Calculated properties

Task: estimate the rev-vdW-DF2 result for the reaction MoOF4* + BH2* → MoOF3* + BH2F* on Mo(110) (remark: this method missed its lab check).
Answer: activation barrier from the separately adsorbed reactants 0.91 eV

Task: estimate the optB88-vdW//rev-vdW-DF2 result for the reaction cyclo[CCHCHCHCH]* + O* → cyclo[CCCHCHCH]* + OH* on Ru(10-11) (remark: the same calculation in rev-vdW-DF2 missed its lab check).
Answer: activation barrier from the separately adsorbed reactants 1.55 eV

Q: What does optB88-vdW//rev-vdW-DF2 give for cyclo[CH(O)CH2CH2CHCHCH2CH2CH]* + O* → cyclo[CCH2CH2CH(O)CHCH2CH2CH]* + OH* on Rh(211) (remark: the same calculation in rev-vdW-DF2 missed its lab check)?
A: The activation barrier from the separately adsorbed reactants is 1.21 eV.

Q: What does optB88-vdW//rev-vdW-DF2 give for CCHCHCHCHO* + O* → CCHCHCHCO* + OH* on Ni(111) (remark: the same calculation in rev-vdW-DF2 missed its lab check)?
A: The activation barrier from the separately adsorbed reactants is 1.53 eV.